Crystal & System & Theory & Boron–nitrogen separation along the bond to the leaving group [Å] & Magnitude of the imaginary wavenumber [cm⁻¹] \\
\hline
second transition state in the aqueous cleavage of the B-N bond of B(NH2)2-NHB(NH2)2 (a cluster model of boron nitride) by acid hydrolysis with H3O⁺ & 3 further explicit waters, etchant at 1 mol/L, associative path; at this point: H transfer & B3LYP-D4/C-PCM & 1.492 & 327 \\